Simulation summary

DFT (PBEsol) gives half-Heusler LiAlGe a bulk modulus of 60 GPa. In the lab, unstrained BiSeBr (Pnma) shows an optical gap of 1.5 eV (light polarised E parallel to c). HSE06+D3 predicts that BiSeBr (space group P6_3mc) ((0001) biaxial strain, ε = +2.25%) has a calculated band gap of 1.89 eV. HISS+SOC gives BaHBrCl (space group Pm) (at 4 GPa) a calculated smallest direct gap of 6.909 eV. PET-MAD-S 1.6 (machine-learned potential) predicts that CuGaAl (space group P4/nmm) (remark: without LO-TO splitting) has a top optical phonon of 308 cm⁻¹. DFT (PBEsol) gives Mo4GaC2As (space group P-6m2) an elastic constant C33 of 335.8 GPa, an elastic constant C44 of 77.71 GPa, a Poisson's ratio (Hill average) of 0.330, a longitudinal speed of sound in a polycrystal of 6.101 km/s, a transverse speed of sound in a polycrystal of 3.072 km/s and an elastic Debye temperature of 435.3 K. AM05+SOC gives Hf2C (space group P4_2/mnm) a density of states within about 0.2 eV of the Fermi level of 0.591 states/eV per atom. SevenNet-0 (machine-learned potential) predicts that ScSbSe (space group P4/nmm) has a bulk modulus of 58 GPa. PET-OMAD-S (machine-learned potential) predicts that Mg3BeSeTe3 (space group Pmm2) has a volume of 28.5 Å³ per atom. DFT (PBEsol) gives Sc2Al3N5 (space group Imm2) (remark: doubtful) a mean electron mass of 0.81 electron masses. DFT (PBEsol) gives MgScAu2Si2 (space group P-6m2) (remark: without LO-TO splitting) a top optical phonon of 341 cm⁻¹. DFT (PBEsol) predicts that Ge6SiC (space group P3m1) (+1.5% (0001) biaxial strain, out-of-plane dimension fixed) has a density of states within about 0.2 eV of the Fermi level of 0.101 states/eV per atom, an energy relative to the unstrained cell of 5.287 meV/atom and a mean in-plane stress, positive in tension of 2.773 GPa. DFT (PBEsol) predicts that AgAlSeTe (space group I212121) has a transverse speed of sound in a polycrystal of 1.812 km/s and an elastic Debye temperature of 202.5 K.